* Si0.5Ge0.5(100)-(2×1) with the dangling bond of every dimer atom saturated by one H, surface Si atom (bonded to 2 Si and Ge, and to In of the adsorbate; level with the adsorbate-free surface's top heavy atom) beside the adsorbed product of the step Si-H* + InMe3 → Si-InMe2* + CH4, at a coverage of 0.82/nm²: r2SCAN+rVV10 (remark: one random arrangement of the alloy; the product may have lower forms) shortest bond length Si-Si 2.35 Å, longest bond length Si-Si 2.36 Å, bond length Si-Ge 2.48 Å, bond length Si-In (to the adsorbate) 2.61 Å